Calculated properties

Zn4Mg6Ba in No. 187, neutral Mg self-interstitial (Mg_i), cell size N_atoms = 33 / DFT-LDA / average DOS within approximately ±0.4 eV of the Fermi level 0.374 states/eV per atom
Hf2WTiO8 in Immm, (010) surface, 10.0 Å film / HSE06 hybrid DFT (remark: doubtful: it includes the strain energy of another functional's geometry) / surface energy 1.17 J m⁻²